Q: What does PET-OMAD-S (machine-learned potential) give for IrMo$_{4}$Nb$_{2}$Pt (Pm)?
A: The shear modulus (Hill average) is 90.54 GPa, the Young's modulus (Hill average) is 242.2 GPa, the Poisson's ratio (Hill average) is 0.338, the longitudinal speed of sound in a polycrystal is 5.402 km/s, the transverse speed of sound in a polycrystal is 2.674 km/s and the elastic Debye temperature is 357.0 K.

Q: What does GGA-PBEsol give for SnPb2SiO8 (C2/m)?
A: The shear modulus (Hill average) is 74.73 GPa, the Young's modulus (Hill average) is 195.1 GPa, the Poisson's ratio (Hill average) is 0.305, the longitudinal speed of sound in a polycrystal is 5.770 km/s, the transverse speed of sound in a polycrystal is 3.055 km/s and the elastic Debye temperature is 445.2 K.

Task: estimate the DFT-LDA result for Cu$_{2}$S$_{2}$SiTe$_{2}$Zn (Fmm2).
Answer: shear modulus (Hill average) 31.31 GPa, Young's modulus (Hill average) 82.52 GPa, Poisson's ratio (Hill average) 0.318, longitudinal speed of sound in a polycrystal 4.698 km/s, transverse speed of sound in a polycrystal 2.429 km/s and elastic Debye temperature 292.9 K

Task: estimate the PET-OMAD-S (machine-learned potential) result for HfLi$_{3}$Se$_{6}$Zr$_{2}$ (P$\bar{3}$1m).
Answer: shear modulus (Hill average) 35.74 GPa, Young's modulus (Hill average) 87.47 GPa, highest zone-centre vibration of the computed cell 322.2 cm⁻¹, energy of mixing from LiZrSe2 and LiHfSe2 in the P-3m1 structure -1.119 meV/atom, Poisson's ratio (Hill average) 0.224 and longitudinal speed of sound in a polycrystal 4.044 km/s

Q: What does PET-MAD-S 1.6 (machine-learned potential) give for Ga$_{3}$ZnZr$_{2}$ (R$\bar{3}$m)?
A: The shear modulus (Hill average) is 83.96 GPa, the Young's modulus (Hill average) is 198.6 GPa, the elastic constant C11 is 207.4 GPa, the elastic constant C12 is 43.88 GPa, the elastic constant C13 is 52.37 GPa and the elastic constant C33 is 228.4 GPa.

Task: estimate the MACE-MPA-0 (machine-learned potential) result for AgPd$_{2}$W (P4/mmm).
Answer: shear modulus (Hill average) 62.51 GPa, Young's modulus (Hill average) 165.8 GPa, elastic constant C11 286.1 GPa, elastic constant C12 100.9 GPa, elastic constant C13 115.0 GPa and elastic constant C33 208.5 GPa

Task: estimate the PET-OMAD-S (machine-learned potential) result for tetragonal hafnium dihydride.
Answer: shear modulus (Hill average) 30.74 GPa, Young's modulus (Hill average) 86.49 GPa, elastic constant C11 216.2 GPa, elastic constant C12 135.6 GPa, elastic constant C13 133.5 GPa and elastic constant C33 169.8 GPa

Task: estimate the MACE-MPA-0 (machine-learned potential) result for K2NaLiCu4Se4 (C2/m).
Answer: shear modulus (Hill average) 16.50 GPa, Young's modulus (Hill average) 42.33 GPa, highest zone-centre vibration of the computed cell 202.9 cm⁻¹, Poisson's ratio (Hill average) 0.283, longitudinal speed of sound in a polycrystal 3.568 km/s and transverse speed of sound in a polycrystal 1.963 km/s

Q: What does PET-MAD-S 1.6+D3(BJ) (machine-learned potential) give for K$_{2}$RbS$_{6}$Sc$_{3}$ (Cm)?
A: The shear modulus (Hill average) is 33.71 GPa, the Young's modulus (Hill average) is 83.28 GPa, the Poisson's ratio (Hill average) is 0.235, the longitudinal speed of sound in a polycrystal is 5.763 km/s, the transverse speed of sound in a polycrystal is 3.390 km/s and the elastic Debye temperature is 392.4 K.

Q: What does PET-OMat-S (machine-learned potential) give for WRuIr2 (I-4m2)?
A: The shear modulus (Hill average) is 205.1 GPa, the Young's modulus (Hill average) is 506.1 GPa, the elastic constant C11 is 504.1 GPa, the elastic constant C12 is 230.3 GPa, the elastic constant C13 is 214.4 GPa and the elastic constant C33 is 524.5 GPa.

Q: What does PET-OMAD-S (machine-learned potential) give for BiK$_{2}$S$_{3}$SeY (Pm)?
A: The shear modulus (Hill average) is 25.01 GPa, the Young's modulus (Hill average) is 62.19 GPa, the Poisson's ratio (Hill average) is 0.243, the longitudinal speed of sound in a polycrystal is 4.137 km/s, the transverse speed of sound in a polycrystal is 2.410 km/s and the elastic Debye temperature is 266.7 K.

Q: What does PET-OMat-S (machine-learned potential) give for Ag$_{5}$Ba$_{2}$Y$_{2}$Zn$_{3}$ (P1)?
A: The shear modulus (Hill average) is 15.40 GPa, the Young's modulus (Hill average) is 41.13 GPa, the highest zone-centre vibration of the computed cell is 159.8 cm⁻¹, the energy of mixing from BaYZn4 and BaYAg4 in the Immm structure is -10.37 meV/atom, the Poisson's ratio (Hill average) is 0.336 and the longitudinal speed of sound in a polycrystal is 3.105 km/s.

Q: What does GGA-PBEsol give for ordered Ga$_{0.75}$Al$_{0.25}$Sb$_{0.25}$As$_{0.75}$ (Amm2)?
A: The shear modulus (Hill average) is 36.47 GPa, the Young's modulus (Hill average) is 91.76 GPa, the highest zone-centre vibration of the computed cell is 361.7 cm⁻¹, the energy of mixing from Ga3AlSb4 and Ga3AlAs4 in the Amm2 structure is 37.93 meV/atom, the Poisson's ratio (Hill average) is 0.258 and the Vickers hardness (empirical estimate) is 5.507 GPa.

Q: What does r²SCAN give for ordered Ba$_{0.5}$Sr$_{0.5}$AgSb (P$\bar{3}$m1)?
A: The shear modulus (Hill average) is 29.68 GPa, the Young's modulus (Hill average) is 73.13 GPa, the elastic constant C11 is 108.5 GPa, the elastic constant C12 is 35.55 GPa and the elastic constant C13 is 22.36 GPa.

Task: estimate the PET-MAD-S 1.6+D3(BJ) (machine-learned potential) result for Bi$_{3}$InS$_{6}$ (R3m).
Answer: shear modulus (Hill average) 14.28 GPa, Young's modulus (Hill average) 38.16 GPa, elastic constant C11 72.74 GPa, elastic constant C12 49.52 GPa, elastic constant C13 21.47 GPa and elastic constant C33 44.53 GPa

Q: What does MACE-MPA-0 (machine-learned potential) give for Ag$_{2}$InMgZr$_{8}$ (I4/mmm)?
A: The shear modulus (Hill average) is 32.46 GPa, the Young's modulus (Hill average) is 85.91 GPa, the elastic constant C11 is 108.2 GPa, the elastic constant C12 is 70.18 GPa, the elastic constant C13 is 69.73 GPa and the elastic constant C33 is 95.69 GPa.